First-principles data

| Compound | Space group | Case | Functional | Result |
|---|---|---|---|---|
| NiAgBi2 | P-3m1 | - | r2SCAN+rVV10 | density 10.96 g/cm³; energy above competing phases 40 meV/atom; cohesive energy 3.26 eV/atom; states at Fermi level 0.36 per eV per atom |
| SbO(PO4) | C2/c, no. 15 | - | HSE06 hybrid DFT | calculated band gap 4.8 eV |
| Sr2InTaO6 | P21/c | - | r2SCAN+rVV10 | shear modulus 81 GPa; Young's modulus 209 GPa |
| CaPt4Si2 | P42/mnm | (100) surface | r2SCAN meta-GGA | work function 3.2 eV |